Calculations on Pt3Rh2La in Cmmm, No. 65 with r²SCAN yield a θD from elastic constants of 302.6 K.

Calculations on Hf5Se8 in C2/m with MACE-MPA-0 (machine-learned potential) yield a θD from elastic constants of 226.0 K.

With HSE06, we obtain for Li2Cd2In2Te5Se in P1 a θD from elastic constants of 169.5 K.

With r²SCAN, we obtain for Cs2NH5 in Cm a θD from elastic constants of 134.7 K.